First-principles data

Q: What does optB88-vdW give for monoclinic La6As2SbBi3 (space group C2/m) (-2% (010) biaxial strain)?
A: The mean density of states in a window of roughly ±0.4 eV centred on E_F is 0.213 states/eV per atom.

Task: estimate the DFT (PBEsol) result for monoclinic LaAu3As2 (space group C2/m).
Answer: mean density of states in a window of roughly ±0.4 eV centred on E_F 0.216 states/eV per atom

Task: estimate the DFT (PBEsol) result for triclinic Mn5FePt2Ni8 (space group P-1) (-1% (001) biaxial strain).
Answer: mean density of states in a window of roughly ±0.4 eV centred on E_F 1.211 states/eV per atom, spin polarization around the Fermi energy 13.55 %, max. atomic spin moment m_s 3.211 μB, E_strain 2.116 meV/atom and average of the two in-plane principal stresses (tension taken as positive) -2.969 GPa

Q: What does HSEsol give for tetragonal pentatungsten trisilicide (W5Si3) (space group I4/mcm)?
A: The mean density of states in a window of roughly ±0.4 eV centred on E_F is 0.426 states/eV per atom.

Q: What does DFT (r2SCAN) give for Ta2NbGe3C6 (space group P3m1)?
A: The mean density of states in a window of roughly ±0.4 eV centred on E_F is 0.300 states/eV per atom, the Hill-averaged shear modulus G_H is 84.90 GPa, the Young's modulus (Voigt–Reuss–Hill average) is 221.9 GPa, the stiffness matrix element C11 is 359.2 GPa, the stiffness matrix element C12 is 105.5 GPa and the stiffness matrix element C13 is 105.4 GPa.

Q: What does r2SCAN+D3(BJ) give for trigonal HfZr3STe7 (space group P3m1) (6 GPa)?
A: The mean density of states in a window of roughly ±0.4 eV centred on E_F is 0.287 states/eV per atom.

Task: estimate the DFT (r2SCAN) result for tetragonal Ba2MnZn2As2O2 (space group I4/mmm) ((110)-layered antiferromagnetic order).
Answer: mean density of states in a window of roughly ±0.4 eV centred on E_F 0.118 states/eV per atom and max. atomic spin moment m_s 4.316 μB

Task: estimate the hybrid DFT (HSE06) result for monoclinic Cr3Te2Se2 (space group C2/m) (FM).
Answer: mean density of states in a window of roughly ±0.4 eV centred on E_F 0.203 states/eV per atom, spin polarization around the Fermi energy 99.90 % and max. atomic spin moment m_s 3.637 μB

Q: What does DFT (r2SCAN) give for orthorhombic TaW2SiGe (space group Pmc2_1)?
A: The mean density of states in a window of roughly ±0.4 eV centred on E_F is 0.552 states/eV per atom.

Q: What does DFT (r2SCAN) give for monoclinic HfTaTi2O8 (space group C2/m) (+1.5% (001) biaxial strain)?
A: The mean density of states in a window of roughly ±0.4 eV centred on E_F is 0.233 states/eV per atom, the spin polarization around the Fermi energy is 84.42 %, the max. atomic spin moment m_s is 0.434 μB, the E_strain is 5.125 meV/atom and the average of the two in-plane principal stresses (tension taken as positive) is 4.957 GPa.

Task: estimate the DFT (LDA) result for NbSeS (space group P-3m1) (P-3m1 order with 12% unlike pairs).
Answer: mean density of states in a window of roughly ±0.4 eV centred on E_F 0.536 states/eV per atom

Q: What does r2SCAN+D3(BJ)-ATM+SOC give for tetragonal K2TaAlO6 (space group I4/mmm)?
A: The mean density of states in a window of roughly ±0.4 eV centred on E_F is 0.666 states/eV per atom.

Task: estimate the DFT (r2SCAN) result for monoclinic IrCo2AgAl4 (space group C2/m) (ordered variant in C2/m).
Answer: mean density of states in a window of roughly ±0.4 eV centred on E_F 0.427 states/eV per atom

Task: estimate the r2SCAN+rVV10 result for monoclinic Nb2CoAl4 (space group Cm) ((001)-layered antiferromagnetic order).
Answer: mean density of states in a window of roughly ±0.4 eV centred on E_F 0.413 states/eV per atom and max. atomic spin moment m_s 1.499 μB

Task: estimate the vdW-DF result for Sc2Ge2Se7 (space group C2/m).
Answer: mean density of states in a window of roughly ±0.4 eV centred on E_F 0.543 states/eV per atom

Task: estimate the DFT (r2SCAN) result for trigonal Sr3Ta2TiO9 (space group P-3m1) (uniaxial ε_[11-20] = -2.4%, ε_⊥ = 0).
Answer: mean density of states in a window of roughly ±0.4 eV centred on E_F 0.221 states/eV per atom, E_strain 7.586 meV/atom and tension-positive uniaxial stress -8.163 GPa

Task: estimate the r2SCAN+D3(BJ) result for rhombohedral Pt3NiTe8 (space group R-3m).
Answer: mean density of states in a window of roughly ±0.4 eV centred on E_F 0.356 states/eV per atom

Task: estimate the HSEsol result for hexagonal U2Co3Si (space group P6_3/mmc) (+3.6% (0001) biaxial strain).
Answer: mean density of states in a window of roughly ±0.4 eV centred on E_F 0.494 states/eV per atom, spin polarization around the Fermi energy 8.87 % and max. atomic spin moment m_s 1.133 μB

Q: What does AM05 give for cubic In3S4 (space group Fd-3m) (+1% (001) biaxial strain)?
A: The mean density of states in a window of roughly ±0.4 eV centred on E_F is 0.336 states/eV per atom.

Task: estimate the DFT (PBEsol) result for tetragonal ZrTi3V8N4 (space group I4mm).
Answer: mean density of states in a window of roughly ±0.4 eV centred on E_F 0.811 states/eV per atom

Q: What does DFT (PBEsol) give for monoclinic Ti2Nb4Mo8AlAg (space group C2/m)?
A: The mean density of states in a window of roughly ±0.4 eV centred on E_F is 0.973 states/eV per atom.

Q: What does rev-vdW-DF2 give for trigonal Ti2Re2S7Se (space group P3m1) (2 GPa)?
A: The mean density of states in a window of roughly ±0.4 eV centred on E_F is 0.660 states/eV per atom, the spin polarization around the Fermi energy is 1.54 % and the max. atomic spin moment m_s is 0.228 μB.

Task: estimate the SG4 result for TaWNi12Ga2 (space group I4/mmm).
Answer: mean density of states in a window of roughly ±0.4 eV centred on E_F 0.560 states/eV per atom

Q: What does DFT (LDA) give for Fe4PdPtB4 (space group P4/m) (no spin)?
A: The mean density of states in a window of roughly ±0.4 eV centred on E_F is 1.161 states/eV per atom.

Q: What does DFT (PBEsol) give for monoclinic Pt2NiAgCo8 (space group P2/m)?
A: The mean density of states in a window of roughly ±0.4 eV centred on E_F is 1.090 states/eV per atom, the spin polarization around the Fermi energy is -63.43 % and the max. atomic spin moment m_s is 1.769 μB.

Q: What does r2SCAN+SOC give for rhombohedral TaTi3Si4C8 (space group R3m) (8 GPa)?
A: The mean density of states in a window of roughly ±0.4 eV centred on E_F is 0.161 states/eV per atom.

Task: estimate the DFT (PBEsol) result for monoclinic V3Pd7 (space group C2/m) (FM).
Answer: mean density of states in a window of roughly ±0.4 eV centred on E_F 1.078 states/eV per atom, spin polarization around the Fermi energy 26.42 % and max. atomic spin moment m_s 1.039 μB

Q: What does DFT (r2SCAN) give for orthorhombic Ag12AuSb3 (space group Fmm2) (remark: doubtful: the average over energy may be far from the value at the Fermi level itself, and can even change the other way)?
A: The mean density of states in a window of roughly ±0.4 eV centred on E_F is 0.236 states/eV per atom.

Q: What does DFT (PBEsol) give for monoclinic TcPdO4 (space group P2_1/c) (+3% (001) biaxial strain)?
A: The mean density of states in a window of roughly ±0.4 eV centred on E_F is 0.578 states/eV per atom and the average of the two in-plane principal stresses (tension taken as positive) is 6.230 GPa.

Q: What does r2SCAN+rVV10 give for trigonal V2Ta4C3N3 (space group P3m1)?
A: The mean density of states in a window of roughly ±0.4 eV centred on E_F is 0.560 states/eV per atom.

Task: estimate the PBEsol+D3(BJ) result for trigonal Sn9Si2C (space group P3m1).
Answer: mean density of states in a window of roughly ±0.4 eV centred on E_F 0.213 states/eV per atom

Q: What does SG4 give for monoclinic Ti2Ni2SiGe (space group P2_1/m) (8 GPa) (remark: doubtful: the average over energy may be far from the value at the Fermi level itself, and can even change the other way)?
A: The mean density of states in a window of roughly ±0.4 eV centred on E_F is 0.512 states/eV per atom.